| compound | space group | theory | net magnetic moment μ [μ_B/atom] |
|---|---|---|---|
| Cs2Ba4CuZn4Ge4Si25 | I-4 | DFT (r2SCAN) | 0.00 |
| orthorhombic Ca₄Cu₃Ga | Amm2, #38 | DFT (r2SCAN) | 0.00 |
| trigonal CsSn₇Se₈S₆ | P3̄, #147 | r2SCAN+rVV10 | 0.00 |
| trigonal LaBiHfO₆ | P312, #149 | DFT (r2SCAN) | 0.00 |
| orthorhombic Na₂BaCuGaSi₃ | Pmn2₁, #31 | r2SCANh | 0.00 |
| rhombohedral NbIO₆ | R3̄, #148 | hybrid DFT (HSE06) | 0.00 |
| tetragonal Cs₂Cu₆P₅ | I4/mmm, #139 | DFT (r2SCAN) | 0.00 |
| tetragonal LaSi₂ | P4₂/mmc, #131 | DFT (r2SCAN) | 0.00 |